transition-state theory on rev-vdW-DF2//r2SCAN+rVV10 predicts that the reaction Ru(tmm)(CO)3 → Ru(tmm)(CO)2* + CO (Ru(tmm)(CO)3 = tricarbonyl(trimethylenemethane)ruthenium) at a full inhibitor layer of 2,2,6,6-tetramethyl-3,5-heptanedione (enol) (bound by Hthd + NH2* → C11H19O2* + NH3; 1.7 per nm²), less one molecule per cell, on amorphous Si3N4 with 4.3 NH2 and 4.3 NH per nm² (1.16 nm² cell, gas at 10 Pa) (remark: not checked against measurements; its edge-sharing tetrahedra may be unusually reactive; one patch of a glass that a learned potential made; the reference layer relaxed to a lower form; the slab has a lower form; with estimated vibrations) has a log10 of the net rate per site in s⁻¹, ignoring competing reactions (150 °C) of -15.8, a log10 of the net rate per site in s⁻¹, ignoring competing reactions (250 °C) of -12.8 and a log10 of the net rate per site in s⁻¹, ignoring competing reactions (350 °C) of -10.8. transition-state theory on ωB97M-V//r2SCAN+rVV10 gives the reaction O-H* + HfCp(NMe2)3 → O-Hf(C5H5)(NMe2)2* + HNMe2 (HfCp(NMe2)3 = (cyclopentadienyl)tris(dimethylamido)hafnium) at a full inhibitor layer of acetic acid (bound by AcOH + OH* → C2H3O2* + H2O; 3.4 per nm²) on OH-terminated amorphous SiO2 (4.1 OH nm⁻²) (lateral cell area 1.45 nm², under 10 Pa of gas) (remark: not checked against measurements; an unconfirmed saddle; one patch of a glass that a learned potential made; the slab has a lower form; with estimated vibrations) a log10 of the net rate per site in s⁻¹, ignoring competing reactions (150 °C) of -1.6, a log10 of the net rate per site in s⁻¹, ignoring competing reactions (250 °C) of -2.3 and a log10 of the net rate per site in s⁻¹, ignoring competing reactions (350 °C) of -2.7. transition-state theory on optB88-vdW//r2SCAN+rVV10 predicts that the reaction Ru(tmm)(CO)3 → Ru(tmm)(CO)2* + CO* (Ru(tmm)(CO)3 = tricarbonyl(trimethylenemethane)ruthenium) at a full inhibitor layer of 3-hexyne (bound by hexyne → C6H9* + ½ H2; 3.4 per nm²) on clean W(110) (lateral cell area 1.48 nm², under 10 Pa of gas) (remark: not checked against measurements; a higher saddle may lie on the way; with estimated vibrations) has a log10 of the net rate per site in s⁻¹, ignoring competing reactions (150 °C) of -27.6, a log10 of the net rate per site in s⁻¹, ignoring competing reactions (250 °C) of -22.9 and a log10 of the net rate per site in s⁻¹, ignoring competing reactions (350 °C) of -19.7. transition-state theory on optB88-vdW//r2SCAN+rVV10 predicts that the reaction Hf(NEtMe)4 → HfC12H32N4(H)* (in which the surface's O-H bond parts, with what it took from the surface in brackets; Hf(NEtMe)4 = tetrakis(ethylmethylamido)hafnium) at a full inhibitor layer of aniline (bound by aniline + OH* → C6H6N* + H2O; 4.2 per nm²) on OH-terminated amorphous HfO2 (6.7 OH nm⁻²) (lateral cell area 1.19 nm², under 10 Pa of gas) (remark: not checked against measurements; a product has no bond to the surface, and might desorb; a surface atom is drawn up, over an unknown barrier; an unconfirmed saddle; crowded by its periodic images; one patch of a glass that a learned potential made; the product can fall back, so it assumes a further step that takes 1 s; with estimated vibrations) has a log10 of the net rate per site in s⁻¹, ignoring competing reactions (150 °C) of -25.9, a log10 of the net rate per site in s⁻¹, ignoring competing reactions (250 °C) of -24.8 and a log10 of the net rate per site in s⁻¹, ignoring competing reactions (350 °C) of -24.1.